crystal, space group, case, functional, result
molybdenum phosphide (MoP2), "Cmc2_1, no. 36", "(001) biaxial strain, ε = -0.8%", r2SCAN, first-shell Mo bond distance (max.) 2.493 Å; strain perpendicular to the (001) plane 0.542 %
intermetallic Mo4Cu3, "Fmmm, no. 69", +2.4% strain applied along the [001] axis, r2SCAN, first-shell Mo bond distance (max.) 3.061 Å; average lateral strain -0.752 %
Mo3CAs, "Cmcm, no. 63", -, r2SCAN, first-shell Mo bond distance (max.) 2.125 Å
wolframite-type MnMoO4, P2/c, -1.5% biaxial strain in the (001) plane, r2SCAN, first-shell Mo bond distance (max.) 2.156 Å; strain perpendicular to the (001) plane 1.159 %
intermetallic MoOs3, "Pmmn, no. 59", "(100) biaxial strain, ε = +0.75%", r2SCAN, first-shell Mo bond distance (max.) 2.795 Å; strain perpendicular to the (100) plane -0.471 %
MgTeMoO6, "P2_12_12, no. 18", "(001) biaxial strain, ε = +2%", r2SCAN+rVV10, first-shell Mo bond distance (max.) 1.873 Å; strain perpendicular to the (001) plane -1.077 %
molybdenum oxide (MoO3), "Cmcm, no. 63", -0.5% strain applied along the [010] axis, r2SCAN+rVV10, first-shell Mo bond distance (max.) 1.669 Å; average lateral strain 0.035 %
Ti4Mo3, C2/m, -3% biaxial strain in the (100) plane, r2SCAN, first-shell Mo bond distance (max.) 2.860 Å; strain perpendicular to the (100) plane 3.812 %